## YIr6Si4 (yttrium iridium silicide) (#187)
r²SCAN results
C_abs/V of a small sphere in water (400–700 nm): 11 μm²/μm³
C_abs/V of a small sphere in water (700–1350 nm): 4.9 μm²/μm³

## Fr2ZnFeC6N6 (#225)
r²SCAN results
dNN(C–N): 1.17 Å
dNN(Fe–C): 1.88 Å
dNN(Zn–N): 2.14 Å
dNN(Fr–N): 3.70 Å